DFT results

With DFT-PBEsol, we obtain for Pd5Pb7 in I4mm an enthalpy of formation of -0.21 eV atom⁻¹.